We ran the study of adsorption in BEEF-vdW (on RPBE's structures) on the (10-12) surface of hexagonal MnNiGa (P63/mmc) and found that its BEEF-vdW ensemble spread of the O* binding energy is 0.23 eV, its BEEF-vdW ensemble spread of the N* binding energy is 0.27 eV and its BEEF-vdW error estimate for the adsorption energy of nitrogen relative to that of oxygen is 0.28 eV.

When Ta4BeB3(1 1 1) surface (No. 25) (slab: large) is calculated with the study of adsorption in BEEF-vdW (on RPBE's structures), the BEEF-vdW ensemble spread of the O* binding energy is 0.28 eV.

When Sc5Ge2Sb2(1 0 0) surface (No. 64) is calculated with the study of adsorption in BEEF-vdW (on RPBE's structures), the BEEF-vdW ensemble spread of the O* binding energy is 0.60 eV.

We ran the study of adsorption in BEEF-vdW (on RPBE's structures) on Sc5Sb3S(11-22) surface (No. 193) and found that its BEEF-vdW ensemble spread of the O* binding energy is 0.43 eV.

We ran the study of adsorption in BEEF-vdW (on RPBE's structures) on MnPtZn2(0 0 1) surface (No. 59) and found that its BEEF-vdW ensemble spread of the O* binding energy is 0.27 eV, its BEEF-vdW ensemble spread of the N* binding energy is 0.26 eV and its BEEF-vdW error estimate for the adsorption energy of nitrogen relative to that of oxygen is 0.16 eV.

We ran the study of adsorption in BEEF-vdW (on RPBE's structures) on HfTaC2(10-14) surface (No. 166) and found that its BEEF-vdW ensemble spread of the O* binding energy is 0.13 eV.

We ran the study of adsorption in BEEF-vdW (on RPBE's structures) on the (110) surface of B2 FeCo (Pm-3m) (slab: large) and found that its BEEF-vdW ensemble spread of the O* binding energy is 0.22 eV.

We ran the study of adsorption in BEEF-vdW (on RPBE's structures) on Rh2Ge(2 1 0) surface (No. 62) (slab: large) and found that its BEEF-vdW ensemble spread of the O* binding energy is 0.24 eV, its BEEF-vdW ensemble spread in ΔE_ads(OH) is 0.27 eV and its BEEF-vdW ensemble spread of the difference between the O* and OH* binding energies is 0.14 eV.

When the (100) surface of Rb2Ir3O8 (C2/m) is calculated with the study of adsorption in BEEF-vdW (on RPBE's structures), the BEEF-vdW ensemble spread of the O* binding energy is 0.14 eV.

When the (0001) surface plane of PtS (platinum monosulfide) (No. 166) is calculated with the study of adsorption in BEEF-vdW (on RPBE's structures), the BEEF-vdW ensemble spread of the O* binding energy is 0.04 eV, the BEEF-vdW ensemble spread in ΔE_ads(OOH) is 0.25 eV and the BEEF-vdW ensemble spread of the difference between the O* and OOH* binding energies is 0.25 eV.

We ran the study of adsorption in BEEF-vdW (on RPBE's structures) on Mn4FeSi3(0001) surface (No. 162) and found that its BEEF-vdW ensemble spread of the O* binding energy is 0.25 eV.

We ran the study of adsorption in BEEF-vdW (on RPBE's structures) on Au5Sn2(0 0 1) surface (No. 15) (slab: large) and found that its BEEF-vdW ensemble spread of the O* binding energy is 0.32 eV, its BEEF-vdW ensemble spread in ΔE_ads(OH) is 0.11 eV and its BEEF-vdW ensemble spread of the difference between the O* and OH* binding energies is 0.28 eV.